Calculated properties

| Formula | Symmetry | Method | Computed band gap [eV] |
|---|---|---|---|
| triclinic C$_{11}$H$_{11}$N$_{3}$S$_{2}$ | No. 2 | HSE06 | 3.71 |
| orthorhombic LuAgSe$_{2}$ | No. 19 | HSE06 | 2.08 |
| cubic CeFeF$_{6}$ | No. 225 | HSE06 | 2.11 |
| Mn2FeNiN | P4/mmm | r²SCAN | 0.00 |